Q: What does ωB97X-D3(BJ) give for the gas-phase abstraction Sn(N(CH3)2)4 + OH → Sn(CH3NCH2)(N(CH3)2)3 + H2O?
A: The change in entropy from reactants to products at 298 K and 1 bar is 30.2 J/(mol K) and the ZPE correction to ΔH_rxn is -2.6 kJ/mol.

Q: What does ωB97X-D3(BJ) give for the homogeneous gas reaction in which Pt(CH3)Cl(CO)2 and Al(CH3)3 swap ligands to yield Pt(CH3)2(CO)2 and Al(CH3)2Cl?
A: The change in entropy from reactants to products at 298 K and 1 bar is 3.0 J/(mol K) and the ZPE correction to ΔH_rxn is 4.4 kJ/mol.